| Crystal | Space group | System | Theory | Calculated band gap [eV] |
|---|---|---|---|---|
| Y2Se2Te | Immm | (100) surface, 8.4 Å film | SCAN+rVV10 | 1.5 |